First-principles data

Compound, Space group, Method, Effective mass of electrons [m_e]
CuAuNa2Se2, C2/m, SG4, 0.23